DFT (r2SCAN) run on filled skutterudite YFe4P12, (211) face, terminated by P over YFe2 and, on the other side, terminated by P over P and P finished: mean surface energy γ = 1.78 J m⁻², mean tensile surface stress averaged over in-plane directions = 0.2 N/m
DFT (r2SCAN) run on AgBSe2 (space group I-42d), (102) surface, ending in Se over Ag2B2Se2 finished: E_surf = 0.25 J m⁻²